Formula  System  Theory  Remark  Result
diamond cubic Si  complex formed by an interstitial Cl atom and substitutional C, charge +1  DFT-r2SCAN  such values missed their lab check; one k-point can split like atoms by about 0.3 eV; the frozen core may make Si's shifts 10 to 20% too large  Si 2p binding energy shift from the defect-free crystal in the initial-state approximation, for one atom 3.3 Å from the defect centre (highest value of 3 site types at this distance) 0.97 eV; Si 2p binding energy shift relative to defect-free bulk in the initial-state approximation (single atom 3.4 Å from the defect centre) 0.43 eV; Si 2p binding energy shift relative to defect-free bulk in the initial-state approximation (single atom 3.6 Å from the defect centre) 0.32 eV; Si 2p binding energy shift relative to defect-free bulk in the initial-state approximation (single atom 3.7 Å from the defect centre) 0.32 eV; Si 2p binding energy shift relative to defect-free bulk in the initial-state approximation (single atom 3.8 Å from the defect centre) 0.43 eV; Si 2p binding energy shift relative to defect-free bulk in the initial-state approximation (single atom 3.9 Å from the defect centre) 0.33 eV
β-Si3N4  N-site C, charge -1, on the N site with 3 Si at 1.73 to 1.74 Å  DFT-r2SCAN  such values missed their lab check; the frozen core may make Si's shifts 10 to 20% too large  average change in silicon 2p binding energy from its perfect-crystal value for 3 atoms 1.7 Å from the defect center (initial-state approximation) -1.40 eV; Si 2p binding energy shift relative to defect-free bulk in the initial-state approximation (single atom 3.0 Å from the defect centre) -0.45 eV
alpha-quartz SiO2  complex formed by an interstitial Cu atom and O-site C, charge -1  DFT-r2SCAN  such values missed their lab check  Si 2p binding energy shift relative to defect-free bulk in the initial-state approximation (single atom 3.4 Å from the defect centre) -1.61 eV; Si 2p binding energy shift relative to defect-free bulk in the initial-state approximation (single atom 3.6 Å from the defect centre) -1.62 eV; O 1s binding energy shift relative to defect-free bulk in the initial-state approximation (single atom 3.8 Å from the defect centre) -1.07 eV; average change in oxygen 1s binding energy from its perfect-crystal value for 2 atoms 4.2 Å from the defect center (initial-state approximation) -1.08 eV; Si 2p binding energy shift relative to defect-free bulk in the initial-state approximation (single atom 4.3 Å from the defect centre) -1.68 eV; O 1s binding energy shift relative to defect-free bulk in the initial-state approximation (single atom 4.6 Å from the defect centre) -0.40 eV
4H-SiC  complex formed by the C self-interstitial and antisite Si on the C sublattice, 4H polytype, charge 0, on the C site with 4 Si at 1.89 Å  DFT-r2SCAN  such values missed their lab check; the frozen core may make Si's shifts 10 to 20% too large  Si 2p binding energy shift relative to defect-free bulk in the initial-state approximation (single atom 3.5 Å from the defect centre) -0.28 eV; Si 2p binding energy shift relative to defect-free bulk in the initial-state approximation (single atom 3.6 Å from the defect centre) -0.32 eV; Si 2p binding energy shift relative to defect-free bulk in the initial-state approximation (single atom 4.2 Å from the defect centre) -0.30 eV